Simulation summary

interstitial C at the asymmetric 64° grain boundary (8 -9 1 12)/(3 2 -5 -18) in hcp Ru (site ranked 9 of 106 from the most stable by a learned potential, 0.8 solute atoms per nm²) was studied in DFT-r2SCAN (remark: not checked against measurements), where its segregation energy E_seg, referenced to the lowest-energy site in bulk Ru (negative means segregation is favorable) equals -1.44 eV.